{"formula": "RhCo8Ge8Te7", "sg": "P1", "xc": "r²SCAN", "formation energy per atom [eV atom⁻¹]": -0.01}